Within r²SCAN, a S dopant on a C site (SC) in LuB2C (space group Pbam) (1/8 substitution) is found to have a lattice constant a of 6.759 Å, a lattice constant b of 6.809 Å, a lattice constant c of 3.628 Å, a mean distance from the doped site to its 3 nearest neighbours of 1.859 Å and a change in volume per atom of 3.527 %.

Within r²SCAN, a Fe dopant on a vanadium site (Fe_V) (5-fold site) in V4N3 (space group I4/mmm) (1/20 substitution) (remark: doubtful) is found to have a lattice constant a of 4.075 Å, a lattice constant c of 7.982 Å, a mean distance from the doped site to its 5 nearest neighbours of 2.134 Å and a change in volume per atom of 0.951 %.